DFT results

Calculations on gaseous MoCpF2 (name: (cyclopentadienyl)difluoromolybdenum) with binary-encounter-Bethe (BEB) theory on Hartree-Fock orbitals with an ωB97M-V threshold (remark: not checked against measurements; Hartree-Fock's electronic state may differ from DFT's; a ground state's spin is unsure) yield a peak total electron-impact ionization cross section of 16.2 Å² and an electron energy at the peak of the ionization cross section of 87 eV.